DFT results

crystal & symmetry & method & remark & magnetic moment per atom [μB/atom] \\
\hline
UCoP2 & P4/nmm & GGA-PBEsol & doubtful & 0.39 \\
tetragonal Sc5Co4Ge & P4/mmm & DFT-LDA & - & 0.00 \\